Computed values

[GW (G0W0@PBE)] Al3PAs2 (space group #156): calculated band gap = 1.98 eV